crystal, symmetry, system, theory, average DOS within approximately ±0.2 eV of the Fermi level [states/eV per atom]
ZrSeTe, P3m1, "atomically thin sheet, number of layers: 5", r²SCAN+D3(BJ), 0.094
Ru2HfSrGe2(100), Pmn21, 4.4 Å slab, GGA-PBE, 0.527